Computed values

Crystal; System; Theory; Remark; Dopant segregation energy referenced to the mid-film site, negative when segregation is favored [eV per Sm]
6-cation-layer rutile (P42/mnm) TiO2(110) slab in vacuum; Sm-doped on Ti sites in a 2×1 cell, 2 Sm and 1 O vacancy per 38 Å² cell, bare, dopants in the outermost cation layer; PBEsol on r²SCAN+rVV10 geometries; "the same calculation in r2SCAN+rVV10 missed its lab check; includes a lasting rearrangement of the host"; -0.295
a free-standing (-111) film of 6 cation layers cut from monoclinic (P21/c) HfO2; bare, doped with 2 Sm for Hf and 1 O vacancy per 44 Å² cell, dopants in the second cation layer; r²SCAN on r²SCAN+rVV10 geometries; "the same calculation in r2SCAN+rVV10 missed its lab check; includes a move of the O vacancy to the surface"; -0.473
unsupported 6-cation-layer (100) slab cleaved from ferroelectric o-ZrO2 (Pca21); Sm-doped in the outermost cation plane, 2 Zr replaced and 1 O removed per 1×2 cell of 51 Å², no adsorbates, polar axis c; PBEsol on r²SCAN+rVV10 geometries; "the same calculation in r2SCAN+rVV10 missed its lab check; the doped film is only metastable; the doped film is only metastable with the dopants in the middle; includes a rearrangement of a face with the dopants in the middle"; -0.619